amorphous In-Ga-Zn oxide (In:Ga:Zn = 1:4:1), O atom (bonded to 3 Ga; 2.55 Å from the defect) at interstitial H (charge -1; as H on metal; nearest metals Zn at 1.6 Å, Ga at 1.8 Å, Ga at 2.4 Å, Ga at 2.8 Å and Ga at 2.9 Å) by DFT (r2SCAN) (remark: such values missed their lab check; a learned potential made the glass; usually not the lowest form at this charge; includes a lasting rearrangement of the glass) => ¹⁷O quadrupole coupling constant (C_Q) 6.43 MHz, quadrupolar asymmetry parameter η$_Q$ 0.30
amorphous indium gallium oxide with an atomic In:Ga ratio of 1:2, O atom (bonded to 2 In and 2 Ga; to 2 In and 1 Ga without the defect; 2.48 Å from the defect) at an O vacancy holding one H (charge -1; as H on metal; the missing O was bonded to 1 In and 3 Ga; nearest metals Ga at 1.7 Å, Ga at 1.9 Å, Ga at 2.2 Å, In at 2.5 Å and Ga at 3.4 Å) by HSE06 on r2SCAN geometries (remark: such values missed their lab check; a learned potential made the glass; it may ionize in a larger cell; metals trap two of the electrons, and in HSE06 such forms are almost never as stable as charge +1) => ¹⁷O quadrupole coupling constant (C_Q) -2.87 MHz
amorphous phase of In-Ga-Zn-O with 1:1:2 cation stoichiometry, O atom (bonded to 3 In and 1 Zn; 3.89 Å from the defect) at an O vacancy holding one H (charge -1; as H on metal; the missing O was bonded to 1 In, 1 Ga and 1 Zn; nearest metals Ga at 1.7 Å, In at 2.2 Å, Zn at 2.4 Å, Zn at 3.1 Å and Zn at 3.2 Å) by LAK on r2SCAN geometries (remark: such values missed their lab check; a learned potential made the glass; it may ionize in a larger cell; metals trap two of the electrons, and in HSE06 such forms are almost never as stable as charge +1) => ¹⁷O quadrupole coupling constant (C_Q) 2.62 MHz
amorphous indium gallium oxide with an atomic In:Ga ratio of 1:1, O atom (bonded to 1 In and 2 Ga; 2.79 Å from the defect) at interstitial H (charge +1; as a hydroxyl; nearest metals Ga at 2.4 Å, Ga at 2.4 Å, In at 2.8 Å, In at 2.9 Å and Ga at 3.0 Å) by HSE06 on r2SCAN geometries (remark: such values missed their lab check; a learned potential made the glass; includes a lasting rearrangement of the glass) => ¹⁷O quadrupole coupling constant (C_Q) -4.43 MHz